Calculated properties

Task: estimate the ωB97X-D3(BJ) result for gaseous SbMe2(NHtBu)⁺ (doublet, cation of: (tert-butylamido)dimethylantimony).
Answer: shortest centre–ligand Sb–C bond distance 2.111 angstrom, largest Sb–C separation between centre and ligand 2.118 angstrom, internuclear separation R(Sb–N) 1.991 angstrom, θ(C–Sb–C) 103 degrees, smallest angle subtended at antimony by its carbon and nitrogen neighbours 98 degrees and maximum bond angle θ(C-Sb-N) 105 degrees